Calculated properties

## amorphous Ga₂O₃, Ga atom (bonded to 4 O; 3.77 Å from the defect) at interstitial H (charge -1; as H on metal; nearest metals Ga at 1.6 Å, Ga at 2.5 Å, Ga at 2.6 Å, Ga at 2.8 Å and Ga at 3.7 Å)
r2SCAN results
remark: not checked against measurements; a learned potential made the glass; usually not the lowest form at this charge; includes a lasting rearrangement of the glass; without the cell's charged background, about 0.2 eV higher per unit of positive charge; with the core hole its sign may differ
Ga 1s XPS binding energy shift (initial-state approximation) referenced to the mean of all Ga sites in the defect-free film: -0.42 eV
initial-state Ga 1s core-level shift (CLS) from the same atom's binding energy in the pristine structure: -0.07 eV

## organosilicate glass (SiCOH) with one methyl group to three Si (modelled as Si30C10O55H30), reaction Si-O + NH3 → Si-NH2 + H-O of one molecule with one Si-O bond, at one 1.62 Å bond picked as typical, with the attacked Si bonded to 4 O, and the leaving O to 2 Si at an angle of 137° to the bond, in the product
r²SCAN+rVV10 results
remark: the glass is a bond-switching model
interatomic distance from the attacked Si center to the leaving-group O: 3.15 Å
Si···N separation of the attacked centre and the guest molecule's N: 1.72 Å
separation between the incoming molecule's N and the transferred H: 1.71 Å
distance between the leaving O and the transferred H: 0.99 Å

## gas-phase ion-pair formation e⁻ + MoO2Cl(NMe2) → MoOCl(NMe2)⁺ + O⁻ + e⁻
PBE0-D3(BJ)//ωB97X-D3(BJ) results
remark: not checked against measurements
thermochemical threshold E_th(0 K): 12.36 eV

## AlN(10-10) slab with each top Al terminated by a single NH₂ and each top N by a single H, surface N atom (bonded to 3 Al, and to Al of the adsorbate; 1.6 Å below the adsorbate-free surface's top heavy atom) beside the adsorbed product of the step N-H* + N-AlEt2* → (N)2AlEt* + C2H6 (earlier: AlEt3 monomer binds at N-H and loses Et as C2H6), coverage = 1.08/nm2
HSE06 ΔSCF on r²SCAN+rVV10 geometries results
remark: its lab check passed, but had no case like this; the product may have lower forms
N 1s core-level binding energy (CLBE, from the surface's pre-adsorption vacuum level, aligned to one measured peak): 401.06 eV
nitrogen 1s core-electron binding energy shift (ΔCEBE) from the same level in the substrate: 0.12 eV